Within GGA-PBEsol, LaAuZn2Sn (space group I4mm) (at the lattice parameters of SrAuZn2Sn) is found to have a ρ(300 K) of 32 micro-ohm cm.

ScGe2 (space group Cmcm) (ε_biax = +1% in the (001) plane) was studied in GGA-PBEsol (remark: without LO-TO splitting), where its highest-frequency Γ mode without LO–TO splitting equals 273 cm⁻¹.

MoB2 (space group Pmmn) was studied in MACE-MPA-0 (machine-learned potential), where its E_form equals -0.4 eV/atom. Experimentally, MoB2 (hexagonal, P6/mmm) has a formation enthalpy of -96.2 kJ/mol (298 K).

Within WC, MgLaPd2 (space group P4/mmm) is found to have an E_form of -0.7 eV/atom.

BaGaAlS4 (space group P4/nbm) was studied in rMS-RPBEl, where its atomic volume equals 27 Å^3/atom.

Within PET-OMat-S (machine-learned potential), TaAgAl (space group P4/nmm) is found to have a Voigt–Reuss–Hill shear modulus of 37.51 GPa, a modulus of elasticity (Hill average) of 101.5 GPa, an elastic stiffness coefficient c11 of 147.5 GPa, an elastic stiffness coefficient c12 of 126.5 GPa, an elastic stiffness coefficient c13 of 84.83 GPa and an elastic stiffness coefficient c33 of 151.9 GPa.

V2Au (space group C2/m) (-2.4% [001] uniaxial strain) was studied in r²SCAN, where its lattice parameter along the a axis equals 9.400 Å, its b-axis lattice constant equals 3.214 Å, its c equals 6.047 Å, its density equals 11.38 g/cm^3, its mean NN distance equals 2.553 Å and its minimum first-shell distance around Au equals 2.718 Å.

Within r²SCAN, ScTiB4 (space group Immm) is found to have an average DOS within approximately ±0.2 eV of the Fermi level of 0.216 states/eV per atom, a direction-averaged Drude plasma frequency of 5.062 eV and a mean ρ0 × λ over crystal directions of 12.62 10⁻¹⁶ Ω m².

Ta3ZrW2 (space group P4/mmm) was studied in HSE (remark: without LO-TO splitting), where its highest-frequency Γ mode without LO–TO splitting equals 197 cm⁻¹.

Cu3SbS4 (space group P-43m) (uniaxial ε_[111] = +2.4%, ε⊥ = 0) was studied in HSE, where its strain-induced change in total energy equals 4.372 meV/atom and its stress along the uniaxial loading direction (positive for tension) equals 2.902 GPa.

Cu3Ge (space group Pm-3m) was studied in mBEEF, where its calculated band-gap energy equals 0.0 eV.

NiSi (space group P213) (at the lattice parameters of NiGe) was studied in GGA-PBEsol, where its softest optical mode frequency at q = 0 (negative if unstable) equals 81.14 cm⁻¹.